Simulation summary

Task: estimate the rev-vdW-DF2 result for the reaction Hf(NH3)CpCl* → Hf(NH3)(Cp)* + Cl* on Hf/N-terminated HfN(100).
Answer: d$_{TS}$(Hf-Cl), breaking bond 3.53 Å, ν‡ (magnitude of the imaginary frequency, fixed slab) 66 cm^-1, net QTAIM charge on the adsorbate in the transition state -0.31 e and zero-point energy correction to the forward activation energy -0.01 eV